Computed values

crystal; space group; system; functional; result
Zr5GeTa2C2; I4/mmm; -; GGA-PBEsol; bulk modulus 150 GPa
Sc2HfIr3; P2/m; -; r²SCAN; density of states within about 0.4 eV of the Fermi level 0.366 states/eV per atom
Hf2SnSiO8; I-4m2; -; r²SCAN; formation energy -3.04 eV/atom
GaKBr3; C2/m; -; r²SCAN; formation energy -1.49 eV/atom
Zn4Mg4Se3S5; P1; -; GGA-PBEsol; "hole mass (harmonic mean over directions) 0.498 m_e; shear modulus (Hill average) 21.80 GPa; Young's modulus (Hill average) 58.57 GPa; highest zone-centre vibration of the computed cell 354.0 cm⁻¹; energy of mixing from MgZnS2 and MgZnSe2 in the Pna21 structure 1.394 meV/atom; Poisson's ratio (Hill average) 0.343"
Ir3Co2Ti3; P-62m; ε_[0001] = -2.4%, uniaxial; CHGNet 0.3.0 (machine-learned potential); volume 13.9 Å³/atom
Si3C; R3m; under an applied pressure of 2.5 GPa; SevenNet-l3i5 (machine-learned potential); volume 14.5 Å³/atom
LiLuO2; P63/mmc; -; optB88-vdW+U; volume 14.4 Å³/atom